Computed values

Task: estimate the r2SCAN+U+rVV10 result for RbMnBrCl<sub>2</sub> (space group R-3m, #166).
Answer: formation energy -1.79 eV/atom

Task: estimate the r2SCAN result for MnSe (space group R-3m, #166).
Answer: formation energy -0.92 eV/atom
In the lab, MnSe (α, Fm-3m) shows a formation enthalpy of -177.9 kJ/mol (298 K).

Q: What does r2SCAN+rVV10 give for PHS2 (space group Pna21)?
A: The formation energy is -0.17 eV/atom.

Q: What does r2SCAN give for La<sub>2</sub>EuS<sub>4</sub> (space group I-42d, #122)?
A: The formation energy is -2.51 eV/atom.

Q: What does r2SCAN give for BaPt<sub>2</sub>Al<sub>2</sub> (space group I4/mmm, #139)?
A: The formation energy is -1.00 eV/atom.

Q: What does r2SCAN give for CaScTiPt<sub>2</sub> (space group I-4m2, #119)?
A: The formation energy is -0.96 eV/atom.

Q: What does r2SCAN give for HfPd<sub>6</sub>Ga (space group P4/mmm, #123)?
A: The formation energy is -0.70 eV/atom.

Task: estimate the r2SCAN result for Li2B24C (space group P-4n2).
Answer: formation energy -0.12 eV/atom